Simulation summary

Calculations on Ca/V co-substituted wurtzite AlN with cation-site fractions of 4.17% Ca and 2.08% V (zero stress, one Al<sub>45</sub>Ca<sub>2</sub>VN<sub>48</sub> special quasirandom structure (SQS), single-domain) with r2SCAN+rVV10 yield a frozen-ion piezoelectric stress coefficient e33 of -0.46 C/m2, an internal-strain contribution to the piezoelectric constant e33 of 2.00 C/m2 and a C33 at fixed internal atomic coordinates of 449 GPa. With r2SCAN+rVV10, we obtain for polar orthorhombic (Pca21) Hf0.5Zr0.5O2 with Y on 6.25% of the cation sites and compensating vacancies on 1.56% of the O sites ((001) film at -3% biaxial strain, one quasi-random Hf15Zr15Y2O63 cell, single domain, axis 1 the long one and 3 along the polarization as counted from fluorite) (remark: functionals disagree widely) a frozen-ion piezoelectric stress coefficient e33 of 0.66 C/m2 and an internal-strain contribution to the piezoelectric constant e33 of -1.29 C/m2. Calculations on Zn/Ge co-substituted wurtzite GaN with cation-site fractions of 16.7% Zn and 16.7% Ge (zero stress, one Ga<sub>32</sub>Zn<sub>8</sub>Ge<sub>8</sub>N<sub>48</sub> special quasirandom structure (SQS), single-domain) with r2SCAN+rVV10 yield a frozen-ion piezoelectric stress coefficient e33 of -0.86 C/m2, an internal-strain contribution to the piezoelectric constant e33 of 1.58 C/m2 and a C33 at fixed internal atomic coordinates of 458 GPa. With r2SCAN+rVV10, we obtain for polar orthorhombic (Pca21) ZrO2 with Er on 6.25% of the cation sites and compensating vacancies on 1.56% of the O sites ((111) film at -2% biaxial strain, one quasi-random Zr30Er2O63 cell, single domain, axis 1 the long one and 3 along the polarization as counted from fluorite) a frozen-ion piezoelectric stress coefficient e33 of 0.62 C/m2, an internal-strain contribution to the piezoelectric constant e33 of -2.66 C/m2 and a C33 at fixed internal atomic coordinates of 438 GPa. With r2SCAN+rVV10, we obtain for O-doped wurtzite AlN with O on 6.25% of anion sites and charge-compensating vacancies on 2.08% of cation sites (monodomain state, Al<sub>47</sub>N<sub>45</sub>O<sub>3</sub> cell at its equilibrium lattice parameters) a frozen-ion piezoelectric stress coefficient e33 of -0.42 C/m2, an internal-strain contribution to the piezoelectric constant e33 of 1.89 C/m2 and a C33 at fixed internal atomic coordinates of 460 GPa. Calculations on the polar Pca2₁ phase of HfO<sub>2</sub> with 12.5 cat.% Al and compensating vacancies on 3.12% of O sites (Hf<sub>28</sub>Al<sub>4</sub>O<sub>62</sub> SQS (one configuration), (111) film, in-plane strain -2% biaxial, single domain, long axis labelled 1, polarization axis labelled 3 with its sense taken from the fluorite parent) with r2SCAN+rVV10 (remark: a more distorted form of the stress-free polar phase is lower) yield a frozen-ion piezoelectric stress coefficient e33 of 0.52 C/m2, an internal-strain contribution to the piezoelectric constant e33 of -3.67 C/m2 and a C33 at fixed internal atomic coordinates of 478 GPa. Calculations on polar orthorhombic ZrO<sub>2</sub> (space group 29) with a cation-site Ce fraction of 12.5% (zero external stress, one Zr<sub>28</sub>Ce<sub>4</sub>O<sub>64</sub> SQS supercell, one domain, index 1 for the long axis and 3 for the polar axis, pointing along P relative to fluorite) with r2SCAN+rVV10 yield a frozen-ion piezoelectric stress coefficient e33 of 0.65 C/m2, an internal-strain contribution to the piezoelectric constant e33 of -2.49 C/m2 and a C33 at fixed internal atomic coordinates of 412 GPa. With r2SCAN+rVV10, we obtain for the polar Pca2₁ phase of Hf<sub>0.5</sub>Zr<sub>0.5</sub>O<sub>2</sub> with 6.25 cat.% V and N on 3.12% of anion sites (zero external stress, one Hf<sub>15</sub>Zr<sub>15</sub>V<sub>2</sub>O<sub>62</sub>N<sub>2</sub> SQS supercell, one domain, index 1 for the long axis and 3 for the polar axis, pointing along P relative to fluorite) (remark: functionals disagree widely) a frozen-ion piezoelectric stress coefficient e33 of 0.66 C/m2 and an internal-strain contribution to the piezoelectric constant e33 of -2.35 C/m2.